First-principles data

Crystal; Space group; Case; Theory; Result
BN (boron nitride); Fmm2; uniaxially strained by -2% along [010]; rev-vdW-DF2; "longest N–X distance (X = first-shell neighbor) 1.450 angstrom; average lateral strain -0.003 %"
Mo1 N2 W1; Pmm2; +1% isotropic strain within the (001) plane; PBE; "longest N–X distance (X = first-shell neighbor) 2.240 angstrom; out-of-plane strain normal to (001) -0.642 %"
Ge3 N8 Sn3; Pm; uniaxially strained by +2% along [001]; PBE; "longest N–X distance (X = first-shell neighbor) 2.111 angstrom; average lateral strain -0.639 %"
N3 Nb2 Zr1; Immm; -2.4% isotropic strain within the (100) plane; PBE; "longest N–X distance (X = first-shell neighbor) 2.294 angstrom; out-of-plane strain normal to (100) 2.125 %"
YGa2AlN4; Pm; +1.6% uniaxial strain along [100]; PBEsol; "longest N–X distance (X = first-shell neighbor) 2.284 angstrom; average lateral strain -0.455 %"
Hf2ZrTiN4; Cmmm; at 4 GPa; PBEsol; "longest N–X distance (X = first-shell neighbor) 2.265 angstrom; volumetric strain -1.364 %"
W2MoN3; Amm2; -; PBE; longest N–X distance (X = first-shell neighbor) 2.235 angstrom
Hf1 N1 Ti1; Cmmm; -3% isotropic strain within the (100) plane; PBEsol; "longest N–X distance (X = first-shell neighbor) 2.144 angstrom; out-of-plane strain normal to (100) 1.722 %"
Ge1 N4 Si2; Imma; -0.8% isotropic strain within the (001) plane; PBE; "longest N–X distance (X = first-shell neighbor) 2.000 angstrom; out-of-plane strain normal to (001) 0.586 %"
orthorhombic zinc silicon nitride; -; -2% isotropic strain within the (010) plane; PBE; "longest N–X distance (X = first-shell neighbor) 1.754 angstrom; out-of-plane strain normal to (010) 1.482 %"
Nb7MoN8; Pmm2; +0.8% biaxial strain in the (010) plane; PBE; "longest N–X distance (X = first-shell neighbor) 2.237 angstrom; out-of-plane strain normal to (010) -0.459 %"
Al3 Ga5 N8; Cm; uniaxially strained by +1.5% along [001]; PBEsol; "longest N–X distance (X = first-shell neighbor) 1.969 angstrom; average lateral strain -0.359 %"